Simulation summary

| formula | case | method | interatomic separation r(Cr-Al) for the 2 Al atoms closest to Cr [Å] | stretching force constant between chromium and each of its 2 nearest aluminum atoms [eV/Å²] | d(Cr–N) for the 6th nearest N atom [Å] | bond-stretching force constant k between Cr and its 6th closest N atom [eV/Å²] | 3rd shortest Cr–Al interatomic distance [Å] | spring constant for stretching between chromium and the 3rd closest aluminum atom [eV/Å²] |
|---|---|---|---|---|---|---|---|---|
| wurtzite AlN | Crᵢ center, q = +3, spin state 2S = 3 | hybrid DFT (HSE06) | 2.33 | 10.9 | 2.37 | -1.9 | 2.42 | 8.7 |